Calculated properties

C₂₆H₂₆S₂ (P1̄, #2), at 4 GPa
functional: DD-r2SCANH
calculated smallest direct gap: 3.493 eV

Ti₃CrCN (Amm2, #38), on the lattice of Ti3MoCN
functional: DFT-PBEsol
net moment: 0.09 μB/atom

CrS (P63/mmc)
functional: DFT-HSE06
remark: not the ground state
density of states within about 0.2 eV of the Fermi level: 0.272 states/eV per atom
spin polarisation near the Fermi level: 99.99 %
largest spin moment on one atom: 3.807 μB
experimental value: CrS (monoclinic, C2/c): ordered moment = 3.4 μB (for Cr, neutron diffraction)

V₃Ru₃Ga₂ (R3m, #160)
functional: HSEsol
density of states within about 0.2 eV of the Fermi level: 0.298 states/eV per atom

TiSn₃S₇Te (P3m1, #156), -1.2% uniaxial strain along [11-20]
functional: rev-vdW-DF2
remark: doubtful: the average over energy may be far from the value at the Fermi level itself, and can even change the other way
density of states within about 0.4 eV of the Fermi level: 0.344 states/eV per atom

CdHg₇Te₈ (R3m, #160)
functional: Stillinger-Weber (force field)
volume: 33.7 Å³/atom

Y₃Tl (Pm3̄m, #221), +1.5% biaxial strain in the (111) plane, other dimensions held
functional: DFT-HSE06
lowest optical phonon at the zone centre (negative if imaginary): 72.56 cm⁻¹

strontium hexafluoroplumbate (R3̄, #148)
functional: rev-vdW-DF2
mean electron mass: 0.68 m_e

Ag₂MgSiO₄ (I4̄, #82), at 8 GPa
functional: DD-RSH-CAM
calculated smallest direct gap: 4.314 eV

Ni₂CuIn₄ (R3̄m, #166)
functional: DFT-PBEsol
bulk modulus: 90 GPa

C₃H₆MoN₂O₆ (P2₁/m, #11), at 1.5 GPa
functional: evGW0@r2SCAN
calculated smallest direct gap: 5.986 eV

HfTi₃P₂ (I4mm, #107)
functional: PET-OMat-S (machine-learned potential)
lowest optical phonon at the zone centre (negative if imaginary): 122.5 cm⁻¹